hydroxylated α-cristobalite SiO$_2$(101) (single silanols, 4.9 OH/nm²), reaction O-W(NtBu)2(NMe2)* → O-WH(NtBu)2* + MeN=CH2 (β-hydride elimination; following O-H* + W(NtBu)2(NMe2)2 → O-W(NtBu)2(NMe2)* + HNMe2; the grafted W is bonded to one O of the surface), simulation box cross-sectional area: 1.63 nm2 by transition-state theory on HSE06-D3(BJ)//r2SCAN+rVV10 (remark: not checked against measurements) -> decimal log of the per-second rate constant for surmounting the reaction barrier at 100 °C -19.4, decimal log of the per-second rate constant for surmounting the reaction barrier at 200 °C -12.7, decimal log of the per-second rate constant for surmounting the reaction barrier at 300 °C -8.3, decimal log of the per-second rate constant for surmounting the reaction barrier at 400 °C -5.2
Si0.5Ge0.5(100)-(2×1), with one H on each dimer atom, etch step (*Si)Ge(OH)3 + H2O(g) + H2O(g) → *SiH + Ge(OH)4(g) + H2O(g) (H2O breaking the last Ge-Si back bond, with a second H2O as the proton's relay; once the site has reacted with 2 H2O), at the Ge that starts bonded to O at 1.78, O at 1.79, O at 1.80 and Si at 2.40 Å, whose 2.40 Å bond breaks, 1.22 nm² cell by transition-state theory on HSE06-D3(BJ)//r2SCAN+rVV10 (remark: r2SCAN+rVV10 missed its lab check on barriers; one random arrangement of the alloy; the relay never takes the proton) -> log10 of the forward rate constant (s⁻¹) at 25 °C, starting from the adsorbed reactant -21.4, log10 of the forward rate constant (s⁻¹) at 250 °C, starting from the adsorbed reactant -7.0, log10 of the forward rate constant (s⁻¹) at 600 °C, starting from the adsorbed reactant 0.6